Computed values

## W$_3$MoSi$_8$ (#12), ε = +1.5% along [010], all other strain components zero
PBEsol results
mean distance to the nearest neighbour: 2.593 Å
shortest distance from Si to its first shell of neighbours: 2.577 Å
longest distance from Si to its first shell of neighbours: 2.642 Å

## SrTeO$_3$ (#11)
PBEsol results
mean distance to the nearest neighbour: 2.022 Å
lattice constant a: 4.252 Å
lattice constant b: 5.757 Å
β of the conventional cell: 105.5 °
mean distance from the Sr site to its 7 nearest neighbours: 2.649 Å

## BaSrTi2O6 (P4mm), +1.6% uniaxial strain along [110], other dimensions held
PBEsol results
mean distance to the nearest neighbour: 2.092 Å
shortest distance from Sr to its first shell of neighbours: 2.708 Å

## MnFe$_2$PtGe$_2$ (#156), using the MnFe$_2$NiGe$_2$ cell parameters
PBEsol results
mean distance to the nearest neighbour: 2.415 Å
mean distance from the Pt site to its 11 nearest neighbours: 2.590 Å

## Pt3NiGe2Si2 (Pm), +2.4% biaxial strain in the (001) plane, other dimensions held
PBE results
mean distance to the nearest neighbour: 2.457 Å
shortest distance from Ni to its first shell of neighbours: 2.398 Å
longest distance from Ni to its first shell of neighbours: 3.157 Å

## t-HfO$_2$, +4.5% biaxial strain parallel to (001), zero out-of-plane strain
PBEsol results
mean distance to the nearest neighbour: 2.095 Å
shortest distance from O to its first shell of neighbours: 2.095 Å
longest distance from O to its first shell of neighbours: 2.697 Å

## ScSi$_2$NbO$_8$ (#119), +3.6% biaxial strain parallel to (001), zero out-of-plane strain
PBE results
mean distance to the nearest neighbour: 1.753 Å
shortest distance from Nb to its first shell of neighbours: 2.152 Å
longest distance from Nb to its first shell of neighbours: 2.188 Å

## TiSnS$_4$ (#164), using the HfSnS$_4$ cell parameters
rev-vdW-DF2 results
mean distance to the nearest neighbour: 2.536 Å
mean distance from the Ti site to its 6 nearest neighbours: 2.485 Å

## NaGaI$_4$, nanosheet, using the NaAlI$_4$ cell parameters
PBEsol results
mean distance to the nearest neighbour: 2.822 Å
height between the outermost atoms: 3.289 Å
mean distance from the Ga site to its 6 nearest neighbours: 2.808 Å

## CrWN2 (Pmm2), +2% uniaxial strain along [010], other dimensions held
PBEsol results
mean distance to the nearest neighbour: 2.101 Å
shortest distance from N to its first shell of neighbours: 2.096 Å
longest distance from N to its first shell of neighbours: 2.145 Å

## PdNiGe$_2$ (#26), -4.5% biaxial strain parallel to (001), zero out-of-plane strain
r2SCAN results
mean distance to the nearest neighbour: 2.349 Å
shortest distance from Ge to its first shell of neighbours: 2.323 Å
longest distance from Ge to its first shell of neighbours: 2.784 Å

## InGaAlSb$_3$ (#156), -3.6% biaxial strain parallel to (0001), zero out-of-plane strain
PBEsol results
mean distance to the nearest neighbour: 2.626 Å
shortest distance from Ga to its first shell of neighbours: 2.610 Å
longest distance from Ga to its first shell of neighbours: 2.612 Å

## MgSiO$_3$ (#12), +4.5% biaxial strain parallel to (001), zero out-of-plane strain
PBEsol results
mean distance to the nearest neighbour: 1.725 Å
shortest distance from Mg to its first shell of neighbours: 2.011 Å
longest distance from Mg to its first shell of neighbours: 2.452 Å

## RuMo$_2$Pd (#123), using the RuFe$_2$Pd cell parameters
PBEsol results
mean distance to the nearest neighbour: 2.547 Å
mean distance from the Mo site to its 14 nearest neighbours: 2.733 Å

## HgSnS$_2$, nanosheet
PBE results
mean distance to the nearest neighbour: 2.583 Å
height between the outermost atoms: 4.900 Å
lattice constant a: 4.151 Å
mean distance from the Hg site to its 3 nearest neighbours: 2.479 Å

## tetragonal Zn$_3$P$_2$, +2% biaxial strain parallel to (100), zero out-of-plane strain
PBEsol results
mean distance to the nearest neighbour: 2.360 Å
shortest distance from Zn to its first shell of neighbours: 2.322 Å
longest distance from Zn to its first shell of neighbours: 2.612 Å

## Ce$_2$Ru$_3$Pt$_3$B$_4$ (#191), ε = +1.5% along [0001], all other strain components zero
PBEsol results
mean distance to the nearest neighbour: 2.278 Å
shortest distance from Ce to its first shell of neighbours: 2.719 Å
longest distance from Ce to its first shell of neighbours: 2.719 Å

## Ba$_2$LaSbO$_6$ (#148), +2% biaxial strain parallel to (0001), zero out-of-plane strain
PBE results
mean distance to the nearest neighbour: 2.244 Å
shortest distance from Ba to its first shell of neighbours: 2.841 Å
longest distance from Ba to its first shell of neighbours: 2.841 Å

## ScTaO$_4$ (#4), using the YTaO$_4$ cell parameters
PBEsol results
mean distance to the nearest neighbour: 2.026 Å
mean distance from the Sc site to its 7 nearest neighbours: 2.229 Å

## ZrSe$_2$, nanosheet
LDA results
mean distance to the nearest neighbour: 2.651 Å
height between the outermost atoms: 3.134 Å
lattice constant a: 3.705 Å
mean distance from the Se site to its 3 nearest neighbours: 2.651 Å

## Ge2Si3 (Cm), -3% biaxial strain in the (010) plane, other dimensions held
PBEsol results
mean distance to the nearest neighbour: 2.322 Å
shortest distance from Si to its first shell of neighbours: 2.295 Å
longest distance from Si to its first shell of neighbours: 2.365 Å

## Ge$_3$ZrO$_8$ (#115), using the Hf$_3$ZrO$_8$ cell parameters
r2SCAN results
mean distance to the nearest neighbour: 1.964 Å
mean distance from the Ge site to its 4 nearest neighbours: 1.951 Å

## EuZnSiSe$_4$ (#40), +1% biaxial strain parallel to (010), zero out-of-plane strain
LDA results
mean distance to the nearest neighbour: 2.425 Å
shortest distance from Si to its first shell of neighbours: 2.293 Å
longest distance from Si to its first shell of neighbours: 2.314 Å

## Sc3In2N5 (R-3m), +3% biaxial strain in the (0001) plane, other dimensions held
PBEsol results
mean distance to the nearest neighbour: 2.301 Å
shortest distance from In to its first shell of neighbours: 2.360 Å
longest distance from In to its first shell of neighbours: 2.362 Å